Computed values

With r2SCAN+rVV10, we obtain for CaF (calcium monofluoride) (P4/nmm) a dNN(Ca–F) of 2.32 Å.